| Formula | System | Method | Remark | Binding energy of the Rh 3d5/2 photoemission line (zero at the Fermi level, calibrated using one measured line) [eV] | Rh 3d5/2 core-level shift with respect to the substrate line [eV] |
|---|---|---|---|---|---|
| adsorbate-free Rh (111) facet | surface Rh atom (bonded to 9 Rh, and to Ge of the adsorbate; level with the adsorbate-free surface's top heavy atom) beside reacted GeCl4 (split into Ge (on Rh) and 4 × Cl (on Rh)), θ = 1.01 nm⁻² | RPBE ΔSCF on r²SCAN+rVV10 geometries | its lab check passed, but had no case like this; other products may be lower | 306.86 | -0.36 |